Simulation summary

Task: estimate the BEEF-vdW against the same mixture result for NaSrCu2P2 (P-3m1) (compare: mixture).
Answer: energy in BEEF-vdW above the mixture of its competing phases 17 meV per atom

Q: What does BEEF-vdW against the same mixture give for Zn₄Y₃KTe₂ (R-3m) (compare: mixture)?
A: The energy in BEEF-vdW above the mixture of its competing phases is 33 meV per atom.

Task: estimate the BEEF-vdW against the same mixture result for AlGaH₆ (R-3) (compare: mixture).
Answer: energy in BEEF-vdW above the mixture of its competing phases 174 meV per atom

Task: estimate the BEEF-vdW against the same mixture relaxed again result for Ba5Ca3Nb9O27 (R3) (compare: mixture).
Answer: energy in BEEF-vdW above the mixture of its competing phases 47 meV per atom

Q: What does BEEF-vdW against the same mixture give for Pd₂Mg₅Ca₃ (P4/mbm) (compare: mixture)?
A: The energy in BEEF-vdW above the mixture of its competing phases is 33 meV per atom.

Q: What does BEEF-vdW against the same mixture give for LuCBr (C2/m) (compare: mixture)?
A: The energy in BEEF-vdW above the mixture of its competing phases is 62 meV per atom.

Q: What does BEEF-vdW against the same mixture give for Ni3Be2Si4 (P-3m1) (compare: mixture)?
A: The energy in BEEF-vdW above the mixture of its competing phases is 67 meV per atom.

Task: estimate the BEEF-vdW against the same mixture result for BaNiSn3 (I4mm) (compare: mixture).
Answer: energy in BEEF-vdW above the mixture of its competing phases -20 meV per atom

Q: What does BEEF-vdW against the same mixture give for PdMgH (P2₁3) (compare: mixture)?
A: The energy in BEEF-vdW above the mixture of its competing phases is 126 meV per atom.

Task: estimate the BEEF-vdW against the same mixture result for Hf₂CaS₄ (P2/m) (compare: mixture).
Answer: energy in BEEF-vdW above the mixture of its competing phases 47 meV per atom

Task: estimate the BEEF-vdW against the same mixture result for K3Pd2AuH7 (Pmmm) (compare: mixture).
Answer: energy in BEEF-vdW above the mixture of its competing phases 64 meV per atom